{"compound": "Cu2O(100) with 5.6 bridging OH/nm² (model of native copper oxide)", "system": "reaction [C4H9S]* + MoCl5 → Cl* + [C4H9S]MoCl4 at a full inhibitor layer of butanethiol (bound by BuSH + OH* → C4H9S* + H2O; 5.6 per nm²), 1.43 nm² cell", "method": "r2SCAN+rVV10", "remark": "not checked against measurements; a surface atom is drawn up, over an unknown barrier; other bonds change too", "reaction energy from the separated reactants to the adsorbed products [eV]": 0.43, "overall reaction energy, separated reactants to separated products [eV]": 0.24}
{"compound": "zinc blende gallium arsenide", "system": "point defect Co_i, in the growth that favours it most, with chemical potentials relative to the elements of 0 eV for Co", "method": "r2SCAN with HSE06 band edges", "remark": "a lower state may be missing; not checked against measurements", "defect formation energy ΔHD,q (q = +1, EF = EV) [eV]": 1.22, "defect formation energy ΔHD,q (q = -1, EF = EV) [eV]": 4.20, "defect formation energy with EF halfway between the VBM and CBM [eV]": 1.90}
{"compound": "non-crystalline InGaZnO4", "system": "O atom (of those within 4 Å) whose 1s level changes most at an O vacancy (charge +2)", "method": "r2SCAN with half a core hole", "remark": "such values missed their lab check; a learned potential made the glass; some sites include a lasting rearrangement of the glass", "spectral centroid Ec of the O K-edge absorption over 528–548 eV at 1 eV broadening, calibrated using the measured ZnO peak and averaged over the 4 sites with 2 In + 1 Ga coordination [eV]": 538.43, "mean O K-edge centroid energy for O bonded to 2 In, 1 Ga and 1 Zn (9 sites, 528–548 eV window, 1 eV broadening, calibrated against the experimental ZnO peak) [eV]": 538.65, "spectral centroid Ec of the O K-edge absorption over 528–548 eV at 1 eV broadening, calibrated using the measured ZnO peak and averaged over the 6 sites with 3 In + 1 Ga coordination [eV]": 538.41, "spectral centroid Ec of the O K-edge absorption over 528–548 eV at 1 eV broadening, calibrated using the measured ZnO peak and averaged over the 4 sites with 3 In + 1 Zn coordination [eV]": 538.44, "spectral centroid Ec of the O K-edge absorption over 528–548 eV at 1 eV broadening, calibrated using the measured ZnO peak and averaged over the 6 sites with 1 In + 2 Ga coordination [eV]": 538.97, "mean O K-edge centroid energy for O bonded to 1 In, 1 Ga and 1 Zn (6 sites, 528–548 eV window, 1 eV broadening, calibrated against the experimental ZnO peak) [eV]": 538.76}
{"compound": "4H-SiC(0001):OH (all top Si atoms singly terminated)", "system": "surface O atom (bonded to Si, and to Hf of the adsorbate; level with the adsorbate-free surface's top heavy atom) beside the adsorbed product of the step O-H* + HfCl4 → O-HfCl3* + HCl, coverage 1.02 per nm²", "method": "HSE06 ΔSCF on r2SCAN+rVV10 geometries", "remark": "its lab check passed, but had no case like this; an idealized termination; the product may have lower forms", "O 1s XPS binding energy referred to the vacuum level of the surface before adsorption and calibrated to a single measured peak [eV]": 535.28}